Calculated properties

monoclinic BaCoTe2O8 (space group #12) by PBEsol+SOC → magnetic moment per atom 0.25 μB per atom